First-principles data

| Formula | System | Functional | Bader charge of one O atom 3.0 Å from the defect center (lower value of the 2 types at that distance) [e] | net Bader charge of one oxygen atom located 3.0 Å from the center of the defect, for the higher-valued of 2 kinds of site there [e] | net atomic charge from Bader analysis for one O atom 3.1 Å from the center of the defect [e] | net atomic charge from Bader analysis for one O atom 3.2 Å from the center of the defect [e] | net atomic charge from Bader analysis for one O atom 3.7 Å from the center of the defect [e] | net atomic charge from Bader analysis for one O atom 3.8 Å from the center of the defect [e] |
|---|---|---|---|---|---|---|---|---|
| monoclinic hafnia | W–Zr complex (W_{Hf}–Zr_{Hf}), in the q = +2 charge state | r²SCAN | -1.29 | -1.17 | -1.35 | -1.22 | -1.35 | -1.31 |